DFT results

| Formula | Space group | System | Theory | Result |
|---|---|---|---|---|
| triclinic MnNiAl4 | #1 | spin polarization neglected | DFT-r2SCAN | volume per atom 13.0 Å^3/atom |
| trigonal ordered ZnTe0.8Se0.2 | #156 | - | DFT-r2SCAN | clamped-ion permittivity ε_∞ computed with the r2SCAN functional 7.45 |